DFT results

compound & space group & case & functional & remark & result \\
\hline
Sr$_2$ScS$_3$F & I4mm, tetragonal & at 3 GPa & SevenNet-0 (machine-learned potential) & - & volume 23.4 Å^3/atom \\
Pb$_2$Sn$_2$I$_7$Br & - & atomically thin sheet & PBE & doubtful & valence band maximum below the vacuum level 6.16 eV \\
LaNaTi$_2$O$_6$ & P4/mmm, tetragonal & - & PBE & - & bulk modulus K 178 GPa \\
Y2Sc2InGa2N7 & Imm2 & -1% biaxial strain in the (010) plane & PBEsol & - & volume 11.7 Å^3/atom \\
Ba$_3$Ta$_2$VO$_9$ & P$\bar{3}$m1, trigonal & - & PBE+U & - & magnetic moment 0.20 μB per atom \\
Pb$_4$C$_3$Ge & Amm2, orthorhombic & - & PET-MAD-S 1.6 (machine-learned potential) & - & volume 22.1 Å^3/atom \\
Al$_2$GaAs$_3$ & P3m1, trigonal & - & GFN1-xTB (tight binding) & - & volume 22.4 Å^3/atom \\
2H-ZnS & - & -0.8% isotropic strain within the (0001) plane & PBEsol & - & strain perpendicular to the (0001) plane 0.522 % \\